the aqueous cleavage of the Si-Ge bond of SiH3-GeH3 (a cluster model of SiGe) by F⁻, 3 further explicit waters, etchant at 1 mol/L, associative path; ωB97M-V/SMD//B3LYP-D4 (remark: this method missed its lab check; ωB97M-V's barriers for Ge and SiGe are far above those from measured etch rates); Gibbs free energy barrier at 25 °C (largest rise from the reactants or any preceding minimum) 71.6 kJ mol⁻¹; base-10 logarithm of the per-bond Eyring rate in s⁻¹ at 25 °C and an etchant concentration of 1 mol L⁻¹ 0.3; log k2 (Eyring, per bond, k2 in M⁻¹ s⁻¹, 25 °C, infinite dilution) 0.3